First-principles data

## magnesium beryllium selenide (MgBeSe$_{2}$) (space group I$\bar{4}$2d)
r²SCAN+rVV10 results
K$_{0}$: 64 GPa

## hafnium nickel silicide (Hf$_{2}$NiSi$_{2}$) (space group C2/m)
r²SCAN results
K$_{0}$: 176 GPa

## Ge$_{2}$As$_{2}$Te$_{5}$ (space group P$\bar{3}$m1)
r²SCAN+rVV10 results
K$_{0}$: 39 GPa

## barium strontium aluminum oxide (BaSrAl$_{4}$O$_{8}$) (space group Imm2)
r²SCAN results
K$_{0}$: 91 GPa

## Th$_{4}$Ge$_{3}$N$_{2}$ (space group C2/m)
r²SCAN results
K$_{0}$: 71 GPa

## yttrium cobalt boride (YCo$_{3}$B$_{2}$) (space group P6/mmm)
r²SCAN results
K$_{0}$: 206 GPa

## Sr-Ni-Ga compound Sr$_{2}$NiGa (space group R3m)
r²SCAN+rVV10 results
K$_{0}$: 26 GPa

## TmCu3Ni4O12 (space group Im-3)
r²SCAN results
K$_{0}$: 231 GPa

## cesium sodium cobalt oxide (Cs$_{2}$Na$_{4}$Co$_{2}$O$_{5}$) (space group P4$_{2}$/mnm)
r²SCAN+rVV10 results
K$_{0}$: 49 GPa

## BaSrCu2O4 (space group P4/mmm)
r²SCAN results
K$_{0}$: 118 GPa

## Mn-Co-Ru compound Mn$_{6}$CoRu (space group Cmmm)
r²SCAN results
K$_{0}$: 118 GPa

## LaBiO3 (space group R3c)
r²SCAN results
K$_{0}$: 45 GPa

## Ag$_{2}$MgSiSe$_{3}$S (space group Cm)
r²SCAN results
K$_{0}$: 56 GPa

## yttrium zirconium nitride (YZr$_{3}$N$_{4}$) (space group Cmmm)
r²SCAN results
K$_{0}$: 239 GPa

## indium aluminum nitride (InAl$_{3}$N$_{4}$) (space group Cm)
r²SCAN results
K$_{0}$: 191 GPa

## Hf-Mn-Ni compound Hf$_{2}$Mn$_{3}$Ni (space group R$\bar{3}$m)
r²SCAN results
K$_{0}$: 113 GPa

## barium sulfide (Ba$_{2}$S$_{3}$) (space group C2/m)
r²SCAN+rVV10 results
K$_{0}$: 45 GPa

## CaBO$_{2}$(OH) (space group P2$_{1}$/c)
r²SCAN results
K$_{0}$: 78 GPa

## calcium vanadium oxide (CaV$_{4}$O$_{9}$) (space group P4/n)
r²SCAN+U results
K$_{0}$: 65 GPa

## Li$_{8}$La$_{4}$TiNb$_{7}$O$_{28}$ (space group Pm)
r²SCAN results
K$_{0}$: 124 GPa

## barium lanthanum platinum oxide (BaLa$_{2}$PtO$_{5}$) (space group P4/mbm)
r²SCAN results
K$_{0}$: 125 GPa

## Ag$_{2}$HgSiTe$_{4}$ (space group I$\bar{4}$)
r²SCAN results
K$_{0}$: 44 GPa

## Ti-W compound TiW (space group Cmmm)
r²SCAN results
K$_{0}$: 199 GPa

## Ag$_{2}$AlBSe$_{4}$ (space group I$\bar{4}$)
r²SCAN results
K$_{0}$: 68 GPa